Ag5Al3 (space group P-4m2, tetragonal) / r2SCAN-L / electronic DOS in a window of about ±0.4 eV centered on the Fermi energy: 0.275 states/eV per atom
MnPd2Au (space group P4/mmm), Mg substituting for Mn, 25% Mg / PBEsol+DMFT / highest long-lived on-site d-electron moment in the paramagnetic (PM) phase: 4.062 μ_B / max. d-shell μ_inst: 4.143 μ_B